Computed values

rhombohedral HfMo₃WZr in #160, (0001) plane strained biaxially by -1.5% by PET-OMat-S (machine-learned potential) -> mean atomic volume 18.0 Å3/atom
wurtzite ZnS in P63mc, started as wurtzite by TPSS -> theoretical VBM–CBM gap 2.28 eV; vs experiment: band gap = 3.91 eV (2H, 2 K, gap at Gamma)
rhombohedral MoRh₃Zr₂ in #166, (0001) plane strained biaxially by +1.5% by DFT-PBE -> unit-cell parameter a 5.425 Å, lattice parameter c 12.26 Å, theoretical density 9.364 g/cm^3, average nearest-neighbor distance ⟨dNN⟩ 2.704 Å, shortest Zr–neighbor distance in the first coordination shell 2.964 Å, d_max from Zr to its first coordination shell 3.272 Å
orthorhombic HfO₈Ti₂W in #44 by DFT-PBEsol -> largest atomic spin magnetic moment 0.370 μ_B
monoclinic NbO₆Rb₂Ta in #6, lattice parameters set to K₂TaNbO₆ values by BLYP (remark: doubtful) -> hole eff. mass (directional harmonic avg.) 1.462 m0
KNaI2 in R-3m, +1.5% biaxial strain in the (0001) plane by DFT-PBEsol (remark: without LO-TO splitting) -> highest Γ-point phonon frequency 146 1/cm
Ga3PAsSb in Imm2, +2.4% uniaxial strain along [001] by PBEsol+SOC (remark: doubtful: the gap is so narrow that the bands may be crossed or inverted) -> theoretical direct gap Eg,dir 0.019 eV
cubic elemental manganese in #229 by revPBE (remark: not the ground state) -> magnetic moment 0.89 μB per atom